AgTi₂B₂ (Cmmm, orthorhombic) by HSE06 -> density of states within about 0.2 eV of the Fermi energy 0.317 states/eV per atom
PdPtTiMg (F4̄3m, cubic) by BLYP -> density of states within about 0.2 eV of the Fermi energy 0.826 states/eV per atom, mean carrier speed at the Fermi energy 3.526 10⁵ m/s
LuNbGe4 (Amm2) by PBEsol (remark: doubtful: it relaxed to a cell whose proportions differ from the given one's by over 8%) -> density of states within about 0.2 eV of the Fermi energy 0.280 states/eV per atom, G_Hill 71.95 GPa, E_Hill 176.8 GPa, Poisson's ratio from the Hill-averaged bulk and shear moduli 0.229, speed of sound (longitudinal, polycrystalline) 4.828 km/s, polycrystalline transverse sound velocity 2.863 km/s
PdGa (Pnma), on the lattice of PdSn by HSE06 -> density of states within about 0.2 eV of the Fermi energy 0.380 states/eV per atom
Ti2ZnSn (I4/mmm) by HSE06 -> density of states within about 0.2 eV of the Fermi energy 0.507 states/eV per atom, mean carrier speed at the Fermi energy 5.008 10⁵ m/s, G_Hill 72.80 GPa, E_Hill 181.1 GPa, elastic stiffness constant C11 187.9 GPa, elastic stiffness constant C12 86.35 GPa
CuAu₃ (Pmm2, orthorhombic) by r2SCAN -> density of states within about 0.2 eV of the Fermi energy 0.301 states/eV per atom, mean carrier speed at the Fermi energy 11.52 10⁵ m/s, isotropically averaged Drude plasma energy 8.456 eV, (ρλ)_avg over directions 8.593 10⁻¹⁶ Ω m²
RhV (Cmmm, orthorhombic) by r2SCAN -> density of states within about 0.2 eV of the Fermi energy 0.585 states/eV per atom, mean carrier speed at the Fermi energy 3.157 10⁵ m/s, isotropically averaged Drude plasma energy 3.788 eV, (ρλ)_avg over directions 14.85 10⁻¹⁶ Ω m²
RuPdF₆ (R3̄, rhombohedral), -1% biaxial strain in the (0001) plane by PBEsol (remark: doubtful: two programs disagree under PBEsol) -> density of states within about 0.2 eV of the Fermi energy 0.743 states/eV per atom